DFT results

Task: estimate the r2SCAN+U result for GeLi₂MnO₄ in Pmn2₁.
Answer: largest atomic moment 4.07 μB, magnetisation 0.00 T and lead of parallel spins over the best other order -4 meV per magnetic atom

Task: estimate the r2SCAN+U result for NiO₆RuSb in P4₂nm.
Answer: largest atomic moment 1.62 μB, magnetisation 0.12 T, size of the spin polarisation at Fermi level 34 % and lead of parallel spins over the best other order -66.2 meV per magnetic atom

Task: estimate the r2SCAN result for CdCr₄MnS₈ in F4̄3m.
Answer: largest atomic moment 4.14 μB, magnetisation 0.31 T and lead of parallel spins over the best other order -2 meV per magnetic atom

Q: What does PBE give for Cl₃Gd₂ in C2/m?
A: The largest atomic moment is 6.93 μB, the magnetisation is 0.00 T and the lead of parallel spins over the best other order is -3 meV per magnetic atom.
As measured, Cl3Gd2 (phase not stated) has an ordered moment of 5.5 μB (single crystal, for Gd, Gd1 site (octahedra bases), not saturated at 14.5 K, neutron diffraction).

Task: estimate the PBE result for Br₆Cs₂MnV in Fm3̄m.
Answer: largest atomic moment 4.38 μB, magnetisation 0.00 T and lead of parallel spins over the best other order -1 meV per magnetic atom

Q: What does r2SCAN+U+rVV10 give for CrO₅V in P4/n?
A: The largest atomic moment is 0.78 μB, the magnetisation is 0.00 T and the lead of parallel spins over the best other order is -6 meV per magnetic atom.

Task: estimate the r2SCAN result for Co₆NiPd in P6₃/mmc.
Answer: largest atomic moment 2.03 μB, magnetisation 1.56 T, size of the spin polarisation at Fermi level 55 % and lead of parallel spins over the best other order 143 meV per magnetic atom

Q: What does r2SCAN+rVV10 give for Cs4MnSe4 in Ama2?
A: The largest atomic moment is 4.16 μB, the magnetisation is 0.00 T and the lead of parallel spins over the best other order is -157 meV per magnetic atom.

Q: What does r2SCAN give for VO2 in Pbcn?
A: The largest atomic moment is 0.87 μB, the magnetisation is 0.40 T, the size of the spin polarisation at Fermi level is 100 % and the lead of parallel spins over the best other order is 23 meV per magnetic atom.

Task: estimate the r2SCAN+U result for FeO₂ in P3̄1m.
Answer: largest atomic moment 3.95 μB, magnetisation 0.27 T, size of the spin polarisation at Fermi level 100 % and lead of parallel spins over the best other order -86 meV per magnetic atom

Q: What does r2SCAN give for FeLiP in P4/nmm?
A: The largest atomic moment is 2.37 μB, the magnetisation is 0.00 T, the size of the spin polarisation at Fermi level is 0.0 % and the lead of parallel spins over the best other order is -168 meV per magnetic atom.

Task: estimate the r2SCAN+U result for UO2(OH) in I4/m.
Answer: largest atomic moment 0.83 μB, magnetisation 0.00 T and lead of parallel spins over the best other order -9.9 meV per magnetic atom

Task: estimate the r2SCAN result for Mn₃Zn in Cmcm.
Answer: largest atomic moment 3.80 μB, magnetisation 0.76 T, size of the spin polarisation at Fermi level 4 % and lead of parallel spins over the best other order -132 meV per magnetic atom

Q: What does PBE give for Mn3NiPd2 in P4/mmm?
A: The largest atomic moment is 3.71 μB, the magnetisation is 0.00 T, the size of the spin polarisation at Fermi level is 0.0 % and the lead of parallel spins over the best other order is -237 meV per magnetic atom.

Task: estimate the PBEsol result for CuFeO₅P in C2/c.
Answer: largest atomic moment 3.53 μB, magnetisation 0.00 T and lead of parallel spins over the best other order -179 meV per magnetic atom

Q: What does r2SCAN+U give for Ba₂Cr₂CsF₉ in C2 (remark: the magnetic order is undecided)?
A: The largest atomic moment is 3.08 μB, the magnetisation is 0.42 T and the lead of parallel spins over the best other order is 0.0 meV per magnetic atom.

Task: estimate the r2SCAN result for NaCrH4 in P21/c.
Answer: largest atomic moment 2.11 μB, magnetisation 0.00 T and lead of parallel spins over the best other order -120 meV per magnetic atom

Q: What does r2SCAN give for B₉Gd in P3̄m1?
A: The largest atomic moment is 6.97 μB, the magnetisation is 0.78 T, the size of the spin polarisation at Fermi level is 29 % and the lead of parallel spins over the best other order is 0.0 meV per magnetic atom.

Q: What does r2SCAN+rVV10 give for H₃MnRb in Pm3̄m?
A: The largest atomic moment is 3.86 μB, the magnetisation is 0.00 T and the lead of parallel spins over the best other order is -102 meV per magnetic atom.

Task: estimate the r2SCAN result for Co₄TiZr₃ in Im3̄m.
Answer: largest atomic moment 1.48 μB, magnetisation 0.36 T, size of the spin polarisation at Fermi level 56 % and lead of parallel spins over the best other order 74.2 meV per magnetic atom

Task: estimate the r2SCAN result for C₂TaTi₂ in P6₃mc (remark: the magnetic order is undecided).
Answer: largest atomic moment 0.27 μB, magnetisation 0.15 T, size of the spin polarisation at Fermi level 50 % and lead of parallel spins over the best other order 1.9 meV per magnetic atom

Task: estimate the r2SCAN+rVV10 result for BeGeMnTe₄ in I4̄.
Answer: largest atomic moment 4.35 μB, magnetisation 0.00 T and lead of parallel spins over the best other order -7.8 meV per magnetic atom

Task: estimate the r2SCAN result for ZrMn2Co2P2 in Pnnm (remark: the magnetic order is undecided).
Answer: largest atomic moment 2.95 μB, magnetisation 1.04 T, size of the spin polarisation at Fermi level 13 % and lead of parallel spins over the best other order 2 meV per magnetic atom

Task: estimate the r2SCAN+U result for CoMnO2 in Pna21.
Answer: largest atomic moment 4.01 μB, magnetisation 0.46 T and lead of parallel spins over the best other order -111.1 meV per magnetic atom